Within r2SCAN+rVV10, the WCl₅ + clean bixbyite In₂O₃(111) system (associative (non-dissociative) adsorption at 0.56 nm⁻²) (remark: the gap nearly closes, so it's sensitive to the cell and method; at best metastable, as a reacted form is lower in r2SCAN+rVV10) is found to have a net Bader charge on the adsorbate of -0.29 e, a vacuum level shift on adsorption of 0.67 eV and a magnitude of the adsorbate's Hirshfeld spin moment of 0.99 μB. Within r2SCAN meta-GGA, a Zn atom (bonded to 4 O; 2.55 Å from the defect) at interstitial H (charge +1; as a hydroxyl; nearest metals Ga at 2.5 Å, Zn at 2.6 Å, In at 3.0 Å, Zn at 3.0 Å and Zn at 3.1 Å) in amorphous 1:3:6 indium-gallium-zinc oxide (remark: such values missed their lab check; a learned potential made the glass; the sign means little, as η is near 1) is found to have a quadrupole coupling C_Q of ⁶⁷Zn of -19.0 MHz and a field-gradient asymmetry η of 0.90. Within rev-vdW-DF2, the band of the O-C stretch of CH3 bonded to O (one mode per cell) at the reacting site before the step OMe* + H* → MeOH (earlier: MeOH dissociates at a bond to H) on adsorbate-free Mo(110) (supercell cross-section 1.1 nm²) (remark: such values missed their lab check in r2SCAN+rVV10) is found to have a harmonic wavenumber of 977 cm-1. An O atom (bonded to 1 H at 0.98 Å and 3 In at 2.27 to 2.30 Å; bonded to the added H; 2.8 Å into the bixbyite In2O3 from the interface) at Hf on In's site with added H (charge +2; 3.6 Å into the bixbyite In2O3 from the interface) in a stack of amorphous Al2O3 on bixbyite In2O3(001) was studied in HSE06 ΔSCF (remark: atoms' shifts narrowly missed their lab check; one small model of the interface), where its core-level O 1s binding-energy shift (relative to the mean line inside the bixbyite In2O3 without the defect) equals 2.60 eV. Within HSE06 hybrid DFT, DB_Si (Si2O back-bond configuration) with added Cl near the SiO₂/Si(001) interface (at a depth of 1.3 Å in the Si from interface 1) (remark: one site in one model; shallow levels aren't counted; a lower structure may be missing) is found to have a stable charge across the gap of Si of 0.00 e. a dangling bond of Si3≡Si• type near the Si(001)/Al₂O₃ interface (0.5 Å into the Si from interface 2, the lower (001) face of Si against Al2O3, total charge 0, reaction: Si• + NH3 → Si-NH2 + H) was studied in HSE06 hybrid DFT (remark: one path at one site in one model; the bonds that change differ from those named; not checked against measurements), where its energy of the transition state relative to the neutral dangling bond alone and NH3 in the gas equals 0.81 eV. Within r2SCAN ΔSCF on r2SCAN+rVV10 geometries, a C atom (bonded to 2 H, C and Ga; one of 2 alike) of intact adsorbed GaEt3 on bare AlN(10-10) (coverage 1.08 per nm²) (remark: not checked against measurements; at best metastable, as a reacted form is lower) is found to have a core-level C 1s binding-energy shift (relative to C bonded to 2 H, C and Ga in gaseous GaEt3) of -0.64 eV, an initial-state part of the C 1s shift (relative to C bonded to 2 H, C and Ga in gaseous GaEt3) of 0.53 eV and a final-state (screening) part of the C 1s shift (relative to C bonded to 2 H, C and Ga in gaseous GaEt3) of -1.17 eV. bare ZrN(100) following iodine adsorption, 1.2 × 10¹⁴ cm⁻² I added (0.84 nm^2 surface supercell) was studied in r2SCAN+rVV10 (remark: from a provisional projection), where its mean I-Zr ICOHP (added I bonded to 1 Zr) equals -3.18 eV and its mean I-Zr bond order ICOBI (added I bonded to 1 Zr) equals 0.63. Within r2SCAN+rVV10, an isolated Nb adatom at a close-packed step edge of Ag(100) (remark: this method missed its lab check on metal adatoms; one such structure, met by chance) is found to have an adsorption energy from the free atom, once it has entered or rearranged the surface of -3.858 eV. Within r2SCAN+rVV10 on rev-vdW-DF2 geometries, an ordered monolayer of the thiol C6H5F9S (R-SH → RS* + H*, R = 1H,1H,2H,2H-perfluorohexyl, H* on a surface anion) on bare (001) surface of the monoclinic polymorph of HfO₂ (remark: not checked against measurements; the surface may rebuild to a lower form; a small difference, which magnifies errors) is found to have a reaction energy per added molecule (on going from 2.53 to 3.79 per nm², negative if favourable) of -2.0 eV. Within RPBE//rev-vdW-DF2, the reaction CHCHCHCHC* → CCHCHCHC* + H* on Al/Cu-terminated θ-CuAl2(101) (remark: not checked against measurements) is found to have a reaction energy (each species adsorbed separately) of 0.52 eV. the second transition state of Si-O bond breaking during aqueous etching of SiO₂ with H₃PO₄ (modeled by the SiF₃-OSi(OH)₃ cluster) (no further explicit waters, etchant at 1 mol/L, associative path; at this point: H transfer) was studied in B3LYP-D4/C-PCM, where its Si-O distance (bond to the leaving group) equals 1.823 Å and its magnitude of the imaginary frequency equals 709 cm-1. A C atom (bonded to 2 H and 2 C; one of 2 alike) of intact adsorbed BuOH on bare TiN(100) (coverage 0.86 per nm²) was studied in RPBE ΔSCF on r2SCAN+rVV10 geometries (remark: not checked against measurements; the hole is probably overscreened in this small cell), where its core-level C 1s binding-energy shift (relative to C bonded to 2 H and 2 C in gaseous BuOH, a mean over 2 such atoms, after adding the adsorbate-free surface's work function) equals -1.38 eV. Within PBEsol on rescaled r2SCAN geometries, a free-standing [110] NW (diameter 0.97 nm) of OsSi [Pm-3m] (24 atoms per unit cell, composition Os₁₂Si₁₂, T = 300 K, transport along the wire axis) (remark: not checked against measurements) is found to have a ballistic conductance of 6.95 G₀, a ballistic conductance per cross-sectional area of 0.735 ×10¹⁵ S/m², a ratio to the bulk's ballistic conductance per area of 1.56 and a ratio to the bulk's conductivity (at the same constant relaxation time) of 0.729. a regular Ge-Ge bond site in the near-interface region of Ge(001) with a nitrided GeO₂ dielectric (1.1 Å into the Ge from interface 2, total charge 0, reaction: among the atoms of Ge-Ge + NH3, a step that breaks Ge-N, Ge-Ge and N-H and forms Ge-H, Ge-H, Ge-O and Ge-N) was studied in HSE06 hybrid DFT (remark: one path at one site in one model; a more direct path may be much lower; an end point may not be fully relaxed; more than one step, with one saddle converged; not checked against measurements), where its reverse barrier equals 0.95 eV. aqueous peracetic acid–HF oxidation of the Ge–H bond of GeH(SiH₃)₂–H as a molecular model of SiGe (microsolvated by 3 additional waters, 1 M etchant with its components preassociated, oxidation in a single step) was studied in ωB97M-V/SMD//B3LYP-D4 (remark: this method missed its lab check; the change with temperature is unreliable; B3LYP-D4 and ωB97M-V disagree, so the saddle may be misplaced; probably too high, as this functional overestimates saddles with a long O-O bond; ωB97M-V's barriers for Ge and SiGe are far above those from measured etch rates), where its Gibbs energy barrier at 80 °C (largest rise from the reactants or any minimum reached first) equals 136.1 kJ/mol and its log10 of the Eyring rate per bond in s⁻¹ (80 °C, 1 mol/L of preassociated etchant) equals -7.3. K on Sc's site in Al3Sc [Pm-3m] (rich limits set by the pure elements or spontaneous vacancies, ignoring other compounds) was studied in PBEsol on r2SCAN geometries (remark: not checked against measurements), where its solution energy (Al-rich, K from bulk K) equals 1.96 eV and its solution energy (Sc-rich, K from bulk K) equals 3.86 eV. Al incorporated on the Y sublattice (AlY) in cubic Y₂O₃ [Ia-3] (charge -1, spin 1/2, on the Y site with 6 O at a mean 2.28 Å, about C1 symmetry, nucleus: O with 1 Al at 1.85 Å and 3 Y at 2.42 to 2.47 Å, 2.47 Å from the atom with the most spin) was studied in r2SCAN on HSE06 geometries, where its quadrupole coupling eQVzz/h of ¹⁷O equals -2.30 MHz and its net spin on the atom (in its Voronoi cell) equals 0.041 electrons. MgZnO₂ in space group Pmc2₁ doped to 1.3×10²¹ cm⁻³ with Zr on the Mg sublattice (6.25% of sites) (non-SOC calculation, ordered alloy host at its undoped r2SCAN lattice constants, periodic neutral impurity array) was studied in r2SCAN meta-GGA (remark: not checked against measurements), where its shift of the valence band edge on doping (aligned at the host's cores) equals -0.078 eV, its spectral weight kept by the valence band edge equals 89 %, its share of the valence band edge on Zr equals 0.1 %, its shift of the conduction band edge on doping (aligned at the host's cores) equals -0.128 eV, its spectral weight kept by the conduction band edge equals 98 % and its share of the conduction band edge on Zr equals 1.6 %. Within r2SCAN meta-GGA, an O atom (bonded to 2 In and 2 Zn; 3.10 Å from the defect) at an O vacancy with one H 3.9 Å away (charge -1; as H on metal; the missing O was bonded to 2 Ga and 1 Zn; the metals nearest to the vacant site are Ga at 1.3 Å, Ga at 2.1 Å, In at 2.1 Å, Ga at 3.3 Å and Ga at 3.4 Å) in amorphous In-Ga-Zn oxide (In:Ga:Zn = 1:2:1) (remark: not checked against measurements; a learned potential made the glass; metals trap two of the electrons, and in HSE06 such forms are almost never as stable as charge +1; without the cell's charged background, about 0.2 eV higher per unit of positive charge; with the core hole its sign may differ) is found to have an initial-state O 1s binding-energy shift (relative to its element's mean in the defect-free film) of -0.28 eV and an initial-state O 1s binding-energy shift (relative to the same atom without the defect) of -0.09 eV. The band of the Mo-Cl stretch of Cl bonded to Mo (mixed with the La-O stretch of O bonded to La and Mo; one mode per cell) at the reacting site after the step MoO2Cl2 → MoO2Cl* + Cl* on pristine hexagonal La₂O₃(0001) (supercell cross-section 1.2 nm²) was studied in DFT (PBEsol) (remark: such values missed their lab check in r2SCAN+rVV10; the product may have lower forms), where its harmonic wavenumber equals 386 cm-1. Within HSE06 hybrid DFT, F on O's site in amorphous In-Ga-Zn oxide (In:Ga:Zn = 3:1:1) (at an O site originally bonded to Ga at 1.85 Å, Ga at 1.95 Å, In at 2.16 Å) (remark: a learned potential made the glass; not checked against measurements; one site in one model) is found to have a Fermi level, counted upwards from the conduction band minimum, at which the ion takes two electrons and parts into a neutral O vacancy and a distant ion (charge +1) of 1.29 eV. Within HSE06 on r2SCAN geometries, a Ga atom (bonded to 4 O; to 5 O without the defect; 3.94 Å from the defect) at interstitial H (charge -1; as a hydroxyl; nearest metals Ga at 2.6 Å, In at 2.7 Å, Ga at 2.8 Å, Ga at 2.9 Å and Ga at 3.2 Å) in amorphous ternary oxide containing indium and gallium in a mole ratio of 1 to 5 (remark: such values missed their lab check; a learned potential made the glass; metals trap two of the electrons, and in HSE06 such forms are almost never as stable as charge +1; includes a lasting rearrangement of the glass) is found to have a quadrupole coupling C_Q of ⁷¹Ga of -33.0 MHz. boundary diffusion of Ru along the Σ5 (001) TGB in face-centered cubic Ir was studied in RPBE (remark: the same calculation in r2SCAN missed its lab check), where its energy of the substitutional Ru above the most stable state of Ru there equals 0.00 eV, its energy of the pair of substitutional Ru and a vacancy on Ir sites above the most stable state of Ru there equals 1.10 eV and its energy of the Ru interstitial or interstitialcy above the most stable state of Ru there equals 2.39 eV.